Computed values

Hf2Sn2TeS3Se4 (P1)
functional: r²SCAN
energy of mixing from HfSnS2Se2 and HfSnTe2Se2 in the C2 structure: 4.407 meV/atom

HfSnTeSSe2 (P1)
functional: PBEsol
remark: doubtful: it includes the strain energy of another functional's geometry
energy of mixing from HfSnS2Se2 and HfSnTe2Se2 in the C2 structure: 0.080 meV/atom